{"formula": "CoPd4Ni2Cu", "sg": "P4mm", "xc": "DFT-r2SCAN", "volume per atom [Å3/atom]": 13.0}
{"formula": "Na₂BeF₄", "sg": "I4̄2m, tetragonal", "xc": "DFT-PBEsol", "CBM effective mass [m_e]": 0.62}
{"formula": "TaNb3N4", "sg": "Cm", "xc": "DFT-r2SCAN", "volume per atom [Å3/atom]": 10.7}
{"formula": "Ir3CuAl4", "sg": "P2/m", "xc": "DFT-r2SCAN", "heat of formation [eV atom⁻¹]": -0.76}
{"formula": "GaNi₈", "sg": "I4/mmm, tetragonal", "xc": "DFT-r2SCAN", "density [g/cc]": 9.252, "average nearest-neighbor distance ⟨d_NN⟩ [Å]": 2.453, "cell parameter a [Å]": 7.422, "cell parameter along the c axis [Å]": 3.514, "average of the 12 shortest interatomic distances from the Ni site [Å]": 2.476}
{"formula": "V₂NbAs", "sg": "Cmcm, orthorhombic", "xc": "PET-MAD-S 1.6 (machine-learned potential)", "lowest zone-center optical phonon frequency (negative if imaginary) [1/cm]": 92.63}
{"formula": "Al₂In₆Ba", "sg": "P4/mmm, tetragonal", "xc": "r²SCAN+SOC", "volume per atom [Å3/atom]": 26.6}
{"formula": "Nb5Sb", "sg": "Cmmm", "xc": "BEEF-vdW", "electronic density of states near the Fermi level (within about 0.2 eV) [states/eV per atom]": 0.870}
{"formula": "Sc2NaAgTe4", "sg": "Ima2", "xc": "DFT-r2SCAN", "m_h* (harmonic average over directions) [m_e]": 0.504}
{"formula": "Sc5Ge3", "sg": "P63/mcm", "case": "+1.5% biaxial strain in the (0001) plane", "xc": "DFT-HSE06", "strain energy per atom [meV/atom]": 6.893, "mean in-plane stress (negative in compression) [GPa]": 3.576}
{"formula": "FeI₄", "sg": "I4̄2m, tetragonal", "xc": "r²SCAN+rVV10", "net magnetic moment μ [μB per atom]": 0.80}
{"formula": "PdMnFe₂", "sg": "Fm3̄m, cubic", "case": "under 15 GPa pressure", "xc": "DFT-PBEsol", "remark": "doubtful", "cell parameter a [Å]": 5.687, "density [g/cc]": 9.861, "average nearest-neighbor distance ⟨d_NN⟩ [Å]": 2.462, "minimum first-shell distance around Pd [Å]": 2.462, "distance from palladium to the furthest atom in its first coordination sphere [Å]": 2.462, "ΔV/V_0 [%]": -7.116}
{"formula": "Pt2PdCo3", "sg": "P3m1", "xc": "EAM (force field)", "remark": "without LO-TO splitting", "ω_max(Γ) [1/cm]": 279}
{"formula": "CsCl-type ZrCu", "xc": "EAM (force field)", "volume per atom [Å3/atom]": 16.2}
{"formula": "MgCuZn2Se4", "sg": "I-42m", "case": "+2% uniaxial strain along [100], other dimensions held", "xc": "AM05", "electronic density of states near the Fermi level (within about 0.2 eV) [states/eV per atom]": 0.666}
{"formula": "Al₆Cu₂CoIr", "sg": "P3m1, trigonal", "xc": "SCAN", "electronic density of states near the Fermi level (within about 0.2 eV) [states/eV per atom]": 0.246}